HSE06 run on TiWO5 (P4/n) finished: calculated direct band gap = 4.19 eV
HSE06 run on AgGaTeSe (I212121) finished: calculated direct band gap = 1.32 eV, calculated Eg (with SOC) = 1.13 eV
HSE06 run on NaYZn(SO4)3 (R3c) finished: calculated direct band gap = 6.63 eV
HSE06 run on magnesium hafnate (R3c) finished: calculated direct band gap = 6.94 eV, calculated Eg (with SOC) = 6.90 eV
r2SCAN run on BaBiInWO6 (P21/m) finished: calculated direct band gap = 2.38 eV
HSE06 run on K2LuHfO3N (Pnma) finished: calculated direct band gap = 4.28 eV
HSE06 run on TlBaBiTeO6 (P4/nmm) finished: calculated direct band gap = 3.23 eV
HSE06 run on CdGeTeO6 (P312) finished: calculated direct band gap = 4.25 eV